Calculated properties

GGA-PBEsol gives In3AlP3N in Pmm2, no. 25 (remark: without LO-TO splitting) a maximum zone-center phonon frequency (no LO-TO splitting) of 471 cm-1.